First-principles data

LaScF6 (space group Fm-3m), using the LaGaF6 cell parameters by DFT-HSE06 => calculated Eg 9.49 eV